First-principles data

Q: What does DFT (r2SCAN) give for the (01-15) surface of Pb5Hf4ZrO15 (R3m)?
A: The surface energy σ is 1.21 J/m².

Task: estimate the r²SCAN+U+rVV10 result for the (010) surface of FeAsO4 (Pnma).
Answer: surface energy σ 0.63 J/m²